With rev-vdW-DF2//r2SCAN+rVV10, we obtain for the reaction Si2H6(g) → SiH3* + SiH3* (dissociative adsorption; SiH3 goes to the Ga atom and SiH3 to the N atom) at two bonded surface atoms (bare Ga and bare N) on clean GaN(101̄0) surface (1.32 nm² surface cell) (remark: not checked against measurements) a reaction energy (from the separated reactants to the product) of -2.62 eV.